First-principles data

formula	space group	theory	centre of the most intense infrared absorption band [cm^-1]	infrared intensity IIR of the strongest IR-active phonon [km/mol]	total infrared intensity [km/mol]	max. polar LO freq. [cm^-1]
monoclinic CuF2	P21/c	PBEsol+U	475	230	665	584
Ag2CdSiSe3S	No. 8	r2SCAN+rVV10 and r2SCAN	480	557	1893	503
CsNaS	P4/nmm	r2SCAN+rVV10 and r2SCAN	198	345	580	269
K2Co(HPO3)2·2H2O	C2/m	r2SCAN+U and HSE06	3497	2811	10967	3534
Ag2PdP2O7	C2/c	r2SCAN	999	2493	7509	1183
Li3TaO4	No. 13	r2SCAN	251	1093	6169	830
ZnSiSb2	No. 122	r2SCAN+rVV10 and r2SCAN	346	82.4	254	348
MgBeSe2	No. 8	r2SCAN	382	432	1725	521